Within r²SCAN, CsTaI3 (P63/mmc) is found to have a density of 5.912 g/cm³, a mean distance to the nearest neighbour of 3.091 Å, a lattice constant a of 8.886 Å, a lattice constant c of 5.705 Å and a mean distance from the I site to its 2 nearest neighbours of 2.917 Å.
Within r²SCAN, PbMgSe2 (No. 166) (P-1 ordering, 50% unlike pairs) is found to have a density of 6.493 g/cm³, a mean distance to the nearest neighbour of 2.857 Å, a lattice constant a of 4.097 Å and a lattice constant c of 20.56 Å.
K2FeF5 (No. 123) was studied in HSE, where its density equals 2.653 g/cm³, its mean distance to the nearest neighbour equals 2.166 Å, its lattice constant a equals 6.054 Å, its lattice constant c equals 3.912 Å and its mean distance from the K site to its 10 nearest neighbours equals 2.932 Å. In experiments on K2FeF5 (orthorhombic, Pn2_1a, Pna21), the density is 3.16 g/cm³ (measured density).
Within HSE, Rb2CuCrI6 (P-3m1) is found to have a density of 4.466 g/cm³, a mean distance to the nearest neighbour of 2.995 Å, a lattice constant a of 8.083 Å, a lattice constant c of 6.887 Å and a mean distance from the Cu site to its 6 nearest neighbours of 2.874 Å.
Sr3Sc2O7 (No. 139) was studied in r²SCAN, where its density equals 4.412 g/cm³, its mean distance to the nearest neighbour equals 2.192 Å, its lattice constant a equals 4.101 Å and its mean distance from the Sr site to its first shell of neighbours equals 2.821 Å.
Within r²SCAN, Al2BN2As (No. 156) is found to have a density of 3.759 g/cm³, a mean distance to the nearest neighbour of 1.840 Å, a lattice constant a of 3.046 Å, a lattice constant c of 18.44 Å and a mean distance from the As site to its first shell of neighbours of 1.982 Å.
Within r²SCAN, Ba2ScBiNb2O9 (No. 65) is found to have a density of 6.839 g/cm³, a mean distance to the nearest neighbour of 2.171 Å, a lattice constant a of 5.748 Å, a lattice constant b of 17.70 Å, a lattice constant c of 4.098 Å and a mean distance from the Nb site to its 6 nearest neighbours of 2.021 Å.
Within r²SCAN, Ba4RhAg3 (No. 166) is found to have a density of 6.403 g/cm³, a mean distance to the nearest neighbour of 3.309 Å, a lattice constant a of 5.678 Å, a lattice constant c of 27.20 Å and a mean distance from the Ba site to its 14 nearest neighbours of 3.687 Å.
Within GGA-PBEsol, Pt2CuAgGa4 (No. 6) is found to have a density of 11.09 g/cm³, a mean distance to the nearest neighbour of 2.511 Å, a lattice constant a of 5.801 Å, a lattice constant b of 3.418 Å, a lattice constant c of 6.346 Å and a β of the conventional cell of 90.88 °.
Within HSE, MgLa2PbO6 (No. 148) is found to have a density of 7.458 g/cm³, a mean distance to the nearest neighbour of 2.137 Å, a lattice constant a of 5.808 Å, a lattice constant c of 13.84 Å and a mean distance from the Mg site to its 6 nearest neighbours of 2.077 Å.
Within r²SCAN, ZrTi2Pd5 (No. 139) is found to have a density of 9.258 g/cm³, a mean distance to the nearest neighbour of 2.711 Å, a lattice constant a of 4.729 Å and a lattice constant c of 23.07 Å.
Ni2MnSb (P4/mmm) was studied in GGA-PBEsol, where its density equals 8.884 g/cm³ and its mean distance to the nearest neighbour equals 2.552 Å.
Within HSE, Na2ZnTiTe4 (No. 82) is found to have a density of 3.956 g/cm³, a mean distance to the nearest neighbour of 2.738 Å, a lattice constant a of 6.996 Å, a lattice constant c of 11.48 Å and a mean distance from the Ti site to its 4 nearest neighbours of 2.598 Å.
Within r²SCAN, InSc2Al4N7 (No. 160) is found to have a density of 3.970 g/cm³, a mean distance to the nearest neighbour of 1.941 Å, a lattice constant a of 3.243 Å, a lattice constant c of 56.60 Å and a mean distance from the Sc site to its 4 nearest neighbours of 2.065 Å.
Cr2Te (No. 63) was studied in GGA-PBEsol (remark: doubtful), where its density equals 7.018 g/cm³, its mean distance to the nearest neighbour equals 2.494 Å, its lattice constant a equals 3.778 Å, its lattice constant b equals 15.33 Å, its lattice constant c equals 3.785 Å and its mean distance from the Cr site to its 10 nearest neighbours equals 2.688 Å.
Ni2AgS4 (No. 227) was studied in r²SCAN, where its density equals 4.967 g/cm³, its mean distance to the nearest neighbour equals 2.313 Å, its lattice constant a equals 9.815 Å and its mean distance from the Ni site to its 6 nearest neighbours equals 2.295 Å.
La3Pd4Cd4 (No. 71) was studied in r²SCAN, where its density equals 8.440 g/cm³, its mean distance to the nearest neighbour equals 2.855 Å, its lattice constant a equals 4.208 Å, its lattice constant b equals 8.044 Å, its lattice constant c equals 15.02 Å and its mean distance from the Cd site to its 10 nearest neighbours equals 3.091 Å.
Within GGA-PBEsol, Fe5GaAl2 (No. 123) is found to have a density of 7.464 g/cm³, a mean distance to the nearest neighbour of 2.440 Å, a lattice constant a of 5.638 Å and a lattice constant c of 5.641 Å.
Within r²SCAN, ZrNi2In3 (No. 191) is found to have a density of 8.309 g/cm³, a mean distance to the nearest neighbour of 2.709 Å, a lattice constant a of 5.581 Å, a lattice constant c of 4.098 Å and a mean distance from the In site to its 8 nearest neighbours of 2.698 Å.
Within HSE, BeZn4S3Se2 (No. 160) is found to have a density of 4.340 g/cm³, a mean distance to the nearest neighbour of 2.305 Å, a lattice constant a of 3.838 Å, a lattice constant c of 47.21 Å and a mean distance from the Be site to its 4 nearest neighbours of 2.242 Å.
YGaO3 (No. 99) was studied in HSE06+D3, where its density equals 5.590 g/cm³, its mean distance to the nearest neighbour equals 1.951 Å, its lattice constant a equals 3.600 Å, its lattice constant c equals 4.735 Å and its mean distance from the Y site to its 4 nearest neighbours equals 2.242 Å.
MnFe4Co2Pt (No. 139) was studied in GGA-PBEsol, where its density equals 10.34 g/cm³, its mean distance to the nearest neighbour equals 2.489 Å, its lattice constant a equals 5.753 Å, its lattice constant c equals 5.736 Å and its mean distance from the Pt site to its 8 nearest neighbours equals 2.489 Å.
Sr3NiNb2O9 (No. 164) was studied in r²SCAN, where its density equals 5.663 g/cm³, its mean distance to the nearest neighbour equals 2.129 Å, its lattice constant a equals 5.640 Å, its lattice constant c equals 6.933 Å and its mean distance from the Nb site to its 6 nearest neighbours equals 1.983 Å.
CsTlRuCl6 (No. 216) was studied in r²SCAN, where its density equals 4.299 g/cm³, its mean distance to the nearest neighbour equals 2.606 Å, its lattice constant a equals 10.02 Å and its mean distance from the Cl site to its first shell of neighbours equals 2.338 Å.
Within r2SCAN+D3(BJ), YCu2As2Te2O4 (I4/mmm) is found to have a density of 6.444 g/cm³, a mean distance to the nearest neighbour of 2.265 Å, a lattice constant a of 3.715 Å, a lattice constant c of 25.58 Å and a mean distance from the As site to its 4 nearest neighbours of 2.039 Å.
Within r²SCAN, Nb2NiBi (No. 11) is found to have a density of 10.29 g/cm³, a mean distance to the nearest neighbour of 2.603 Å, a lattice constant a of 6.043 Å, a lattice constant b of 3.696 Å, a lattice constant c of 6.842 Å and a β of the conventional cell of 106.7 °.
Gd3SbO7 (No. 63) was studied in GGA-PBEsol, where its density equals 7.859 g/cm³, its mean distance to the nearest neighbour equals 2.111 Å, its lattice constant a equals 7.466 Å, its lattice constant b equals 10.60 Å, its lattice constant c equals 7.536 Å and its mean distance from the Sb site to its 6 nearest neighbours equals 1.994 Å.
Within r²SCAN, Sn2Cd3Se2Te3 (No. 166) is found to have a density of 6.716 g/cm³, a mean distance to the nearest neighbour of 2.996 Å, a lattice constant a of 4.266 Å, a lattice constant c of 52.49 Å and a mean distance from the Cd site to its 6 nearest neighbours of 2.956 Å.
Within r²SCAN, AgBiSiSe4 (I-4) is found to have a density of 5.625 g/cm³, a mean distance to the nearest neighbour of 2.428 Å, a lattice constant a of 5.838 Å, a lattice constant c of 11.45 Å and a mean distance from the Bi site to its 4 nearest neighbours of 2.848 Å.
Within r²SCAN, ordered Sr0.5Ca0.5PdCd2Si (No. 5) is found to have a density of 6.442 g/cm³, a mean distance to the nearest neighbour of 2.686 Å, a lattice constant a of 6.169 Å, a lattice constant b of 11.46 Å, a lattice constant c of 6.172 Å and a β of the conventional cell of 91.25 °.
Zn3S2Te (No. 186) was studied in HSE, where its density equals 4.703 g/cm³, its mean distance to the nearest neighbour equals 2.396 Å, its lattice constant a equals 4.005 Å, its lattice constant c equals 19.72 Å and its mean distance from the Zn site to its 4 nearest neighbours equals 2.462 Å.
ordered Y2Sn2.5Ge0.5 (No. 12) was studied in r²SCAN, where its density equals 6.395 g/cm³, its mean distance to the nearest neighbour equals 2.998 Å, its lattice constant a equals 8.367 Å, its lattice constant b equals 8.774 Å, its lattice constant c equals 8.311 Å and its β of the conventional cell equals 119.6 °.